Computed values

With PET-OMAD-S (machine-learned potential), we obtain for Sc3BiS2 (space group Immm, no. 71) (remark: without LO-TO splitting) a highest optical phonon frequency at Γ of 322 cm-1.

Calculations on ordered Cd0.6Hg0.4Se0.4Te0.6 (space group Cm, no. 8) with MACE-MPA-0 (machine-learned potential) (remark: without LO-TO splitting) yield a highest optical phonon frequency at Γ of 173 cm-1.

With rVV10, we obtain for C20H14N2O8 (space group P-1, no. 2) (at 8 GPa) (remark: doubtful: the cell isn't fully relaxed; without LO-TO splitting) a highest optical phonon frequency at Γ of 3211 cm-1.

Calculations on Mn3Co3Ni4 (space group P3m1) with MACE-MPA-0 (machine-learned potential) (remark: without LO-TO splitting) yield a highest optical phonon frequency at Γ of 252 cm-1.

Calculations on ordered Cd0.5Zn0.5SnO2 (space group Imm2, no. 44) with SevenNet-l3i5+D3(BJ) (machine-learned potential) (remark: without LO-TO splitting) yield a highest optical phonon frequency at Γ of 520 cm-1.

With DFT-PBEsol, we obtain for Y2Sn3Si2 (space group C2/m) (remark: without LO-TO splitting) a highest optical phonon frequency at Γ of 373 cm-1.

Calculations on InGa3Al2N6 (space group C222, no. 21) (under biaxial strain of -2% in the (001) plane) with DFT-r2SCAN (remark: without LO-TO splitting) yield a highest optical phonon frequency at Γ of 741 cm-1.

With MACE-MPA-0 (machine-learned potential), we obtain for Cd3Zn3SSe5 (space group Cm) (remark: without LO-TO splitting) a highest optical phonon frequency at Γ of 264 cm-1.

With SevenNet-l3i5 (machine-learned potential), we obtain for BaY2S2 (space group I4/mmm, no. 139) (remark: doubtful: it relaxed to a cell whose proportions differ from the given one's by over 8%; without LO-TO splitting) a highest optical phonon frequency at Γ of 311 cm-1.

With DFT-PBEsol, we obtain for NbAlCo (space group P63/mmc, no. 194) (remark: without LO-TO splitting) a highest optical phonon frequency at Γ of 431 cm-1.

With PET-OMat-S (machine-learned potential), we obtain for Pd9NiCu2 (space group P4/mmm, no. 123) (remark: without LO-TO splitting) a highest optical phonon frequency at Γ of 221 cm-1.

With PET-OMAD-S (machine-learned potential), we obtain for LaZnGe (space group P63/mmc, no. 194) (remark: without LO-TO splitting) a highest optical phonon frequency at Γ of 243 cm-1.

Calculations on Cs3RbLi2BiAs (space group P3m1, no. 156) with MACE-MPA-0 (machine-learned potential) (remark: without LO-TO splitting) yield a highest optical phonon frequency at Γ of 244 cm-1.

Calculations on Cu5Al3 (space group P3m1, no. 156) with DFT-PBEsol (remark: without LO-TO splitting) yield a highest optical phonon frequency at Γ of 333 cm-1.

Calculations on AgInPb5 (space group P4/mmm, no. 123) with PET-MAD-S 1.6 (machine-learned potential) (remark: without LO-TO splitting) yield a highest optical phonon frequency at Γ of 107 cm-1.

With DFT-PBEsol, we obtain for Y3FeAl5 (space group P-62m, no. 189) (remark: not the ground state; without LO-TO splitting) a highest optical phonon frequency at Γ of 306 cm-1.